First-principles data

dimerized (100) surface of Si$_{0.5}$Ge$_{0.5}$ with (2×1) periodicity and one hydrogen atom adsorbed on each dimer atom, Ga atom (in Cl3Ga; bonded to 3 Cl, and to Ge of the surface) of reacted GaCl3 (inserted into a surface Ge-Si bond), at a coverage of 0.82/nm²; r2SCAN+rVV10 (remark: one random arrangement of the alloy; other products may be lower); shortest Ga-Cl bond distance: 2.15 Å; maximum Ga–Cl bond length: 2.57 Å; length of the Ga-Ge bond to the substrate: 2.40 Å; perpendicular height above the outermost heavy atom of the adsorbate-free substrate: 2.3 Å
isolated Ag adatom at a close-packed step edge of Pt(100); RPBE (remark: the same calculation in r2SCAN+rVV10 missed its lab check on metal adatoms); E$_{ads}$ at the step foot (vs. free atom, negative = bound): -2.491 eV
the fcc Rh(111) / about 10 Å of melt-quenched Ta2N / fcc Rh(111) junction, the lowest in energy of 3 small samples, listed from the bottom up, close-packed rows parallel, the two leads aligned; DFT (r2SCAN) (remark: this method missed its lab check; a learned potential made the glass; the film has at least partly crystallized; it has moments that may be an artifact); rigid W$_{sep}$ at the weakest rigid cut: 3.47 J m-2; relaxed work of separation at the weakest rigid cut: 3.20 J m-2; rigid work of separation between the lower Rh and the Ta$_2$N: 6.25 J m-2; unrelaxed work of separation of the Ta$_2$N/upper Rh interface: 6.44 J m-2
the reaction NiCp(NO)* → Ni(NO)* + (Cp)* on Si-terminated NiSi2(111) precovered with 2.6 N(CH3)2 per nm², 1.15 nm² cell; rev-vdW-DF2 (remark: this method missed its lab check on clean surfaces' barriers); intrinsic activation energy of the surface step, from the adsorbed reactant: 0.34 eV; E$_a$,app (from the gas-phase reactant): -0.89 eV; transition-state energy relative to that on the clean surface, both referenced to the gas phase: 0.42 eV
a-GaZnO (Ga:Zn = 1:1), O atom (neighbours Ga at 1.82 Å (which has 4 O), Zn at 1.93 Å (4 O), Zn at 1.97 Å (3 O); 3.02 Å from the defect) at interstitial H (charge -1; as H on metal; nearest metals Zn at 1.6 Å, Zn at 1.8 Å, Ga at 2.8 Å, Zn at 2.9 Å and Zn at 2.9 Å); LAK on r2SCAN geometries (remark: such values missed their lab check; a learned potential made the glass; usually not the lowest form at this charge; the sign means little, as η is near 1); electric quadrupole coupling constant C_Q of the O-17 nucleus: 3.83 MHz; quadrupolar asymmetry parameter η$_Q$: 0.99
ordered Ge$_{0.25}$Si$_{0.75}$ in P-4m2, Mg incorporated on the Si sublattice, ordered alloy, Wyckoff 2g, site coordination 2 Si + 2 Ge, d$_{avg}$ = 2.38 Å; hybrid DFT (HSE06) (remark: may be too deep; a charge may not be stable; this method missed its lab check); charge-state transition level (-1/-2) referenced to the VBM: 0.66 eV; charge-state transition level (-1/-2) under the CBM: 0.25 eV
Ti2AlC in P63/mmc, cleavage on the (10-10) plane, MAX-phase structure, a corrugated cut whose sides interlock by 0.88 Å, with Al outermost on both sides; r2SCAN+rVV10 on r2SCAN geometries (remark: not checked against measurements; r2SCAN probably overstates the clean faces' magnetism); relaxed work of separation W$_{sep}$ in the 1×1 surface cell (both surfaces combined): 4.62 J m-2
beta-Si$_3$N$_4$, B incorporated on the Si sublattice next to Hf incorporated on the Si sublattice, charge 0, spin 1/2, about Cs symmetry, nucleus: N with 1 B at 1.56 Å and 2 Si at 1.73 to 1.74 Å, 2.5 Å from the atom with the most spin, mean of 2 alike; hybrid DFT (HSE06); p-orbital spin population in the atom's PAW sphere: 0.034 electrons
a-InGaZnO (In:Ga:Zn = 3:1:1), O atom (bonded to 3 In and 1 Zn; 3.14 Å from the defect) at an O vacancy (charge 0; the missing O was bonded to 3 In; nearest metals In at 1.7 Å, In at 1.9 Å, In at 2.0 Å, In at 3.6 Å and Zn at 3.7 Å); DFT (r2SCAN) (remark: not checked against measurements; a learned potential made the glass; with the core hole its sign may differ); initial-state O 1s core-level shift (CLS) from the mean O binding energy in the defect-free film: 0.41 eV; initial-state O 1s core-level shift (CLS) from the same atom's binding energy in the pristine structure: 0.03 eV
ordered Hf$_{0.5}$Zr$_{0.5}$O$_2$ in Pc, F incorporated on the O sublattice next to Y incorporated on the Hf sublattice, ordered alloy, lowest-energy configuration for each charge state; hybrid DFT (HSE06) (remark: not checked against measurements); min eig(P$_{ij}$), elastic dipole tensor, q = -2, E$_F$ − E$_{VBM}$ = 0 (positive for expansion): 7.3 eV; middle eigenvalue of the elastic dipole tensor, charge state -2, E$_F$ at the valence band maximum (positive for lattice expansion): 16.0 eV; highest principal component of the elastic dipole tensor, P$_{max}$ (charge state -2, Fermi level at the valence band maximum, positive for expansion of the host): 24.2 eV
a-InGaZnO (In:Ga:Zn = 10:1:1), O atom (bonded to 2 In and 1 Ga; 2.75 Å from the defect) at an O vacancy (charge 0; the missing O was bonded to 2 In, 1 Ga and 1 Zn; nearest metals In at 1.4 Å, Ga at 1.7 Å, In at 2.5 Å, Zn at 2.6 Å and In at 3.5 Å); DFT (r2SCAN) (remark: such values missed their lab check; a learned potential made the glass); electric quadrupole coupling constant C_Q of the O-17 nucleus: 4.54 MHz; quadrupolar asymmetry parameter η$_Q$: 0.42
I adatom on Co/Si-terminated CoSi(100) pre-dosed with PF$_3$ at 4.3 nm⁻², 1.17 nm² of surface per periodic cell; RPBE//rev-vdW-DF2 (remark: the same calculation in rev-vdW-DF2 missed its lab check on clean surfaces); adsorption energy, with more negative values meaning stronger binding: -1.75 eV; shift in adsorption energy vs. the clean surface (positive if weaker): 0.43 eV
β-Ga2O3 in C2/m, Mo on Ga's site, on the Ga site with 6 O neighbours at a mean 2.00 Å, net spin 0 μB at charge +3 and 1 μB at charge +2, in a metastable form at charge +3; HISS (remark: such values missed their lab check); emission FWHM at 0 K for electron capture in charge state +3: 0.55 eV
monoclinic ZrO2 in P21/c, Ag on Zr's site, charge 0, spin 1/2, about C1 symmetry, nucleus: Zr with 7 O at 2.08 to 2.18 Å, 2.08 Å from the atom with the most spin; PBEsol on HSE06 geometries (remark: a lower, rearranged state exists; the isotropic part lacks core polarization); Zr-91 spin-dipolar hyperfine constant A$_{dip}$ (A∥ = A$_{iso}$ + 2A_dip): -0.40 MHz
Si$_2$N$_2$O, Si primary knock-on atom (PKA), sinoite structure, c < b < a, PKA bonded to 3 N and 1 O, 200-atom cell, 0 K, recoil along [-1 -0.34 0.94], 36° from the nearest bond direction, impact parameter 0.9 Å to the N atom 3.8 Å ahead; r2SCAN molecular dynamics; peak kinetic energy of the most energetic secondary recoil for a primary recoil of 11.9 eV: 2.7 eV; peak kinetic energy of the most energetic secondary recoil for a primary recoil of 17.2 eV: 3.8 eV; peak kinetic energy of the most energetic secondary recoil for a primary recoil of 20.6 eV: 4.6 eV; peak kinetic energy of the most energetic secondary recoil for a primary recoil of 24.8 eV: 5.3 eV; peak kinetic energy of the most energetic secondary recoil for a primary recoil of 29.7 eV: 6.2 eV; peak kinetic energy of the most energetic secondary recoil for a primary recoil of 32.6 eV: 6.6 eV
perovskite-type PbTiO$_3$, (110)-oriented film under -2% biaxial strain, space group Pm, pseudocubic axes with a ≤ b; DFT (PBEsol) (remark: the same calculation in PBEsol on the r2SCAN+rVV10 structure missed its lab check); ε$_∞$,aa: 7.64; optical dielectric constant along the b axis: 7.16; optical-frequency dielectric constant for E ∥ c: 7.60